crystal; space group; theory; result
GaScO3; C2/m, no. 12; DFT-PBE; "Hill shear modulus 64.66 GPa; isotropic Young's modulus in the Voigt–Reuss–Hill (VRH) scheme 168.6 GPa"
Si6CSn3Ge2; Cm, no. 8; GFN1-xTB (tight binding); "Hill shear modulus 25.76 GPa; isotropic Young's modulus in the Voigt–Reuss–Hill (VRH) scheme 71.13 GPa; ω_max(Γ) of the simulation cell 795.2 cm-1"
GaInAg2Te4; I-4, no. 82; DFT-PBEsol; "Hill shear modulus 16.17 GPa; isotropic Young's modulus in the Voigt–Reuss–Hill (VRH) scheme 43.50 GPa; ΔH_mix relative to AgInTe2 (I-42d) and AgGaTe2 (I-42d) 1.601 meV atom⁻¹; Poisson's ratio νH in the Hill approximation 0.345; polycrystalline longitudinal elastic wave velocity vl 3.368 km s⁻¹; transverse acoustic velocity vT in polycrystalline form 1.639 km s⁻¹"
In4Ga4Sb3AsBi4; R3m, no. 160; PET-OMAD-S (machine-learned potential); "Hill shear modulus 17.58 GPa; isotropic Young's modulus in the Voigt–Reuss–Hill (VRH) scheme 46.08 GPa; elastic stiffness c11 65.78 GPa; elastic stiffness c12 28.49 GPa; elastic stiffness c13 25.40 GPa; elastic stiffness c33 75.98 GPa"